First-principles data

Task: estimate the DFT-r2SCAN result for a substitutional palladium impurity at the rhodium site (PdRh) in Ni2RhIr (I-4m2, #119) (1-in-9 replacement).
Answer: lattice parameter a 3.625 Å, lattice constant c 7.474 Å, average distance from the impurity site to the 12 nearest atoms 2.606 Å and relative change in volume per atom 0.270 %

Task: estimate the PBEsol+DMFT result for a neutral vanadium vacancy (Vac_V) in VMgGe (P4/nmm, #129) (24-site supercell).
Answer: maximum long-time d-shell magnetic moment in the paramagnetic phase 0.474 μB and instantaneous d-shell moment (maximum over sites) 2.002 μB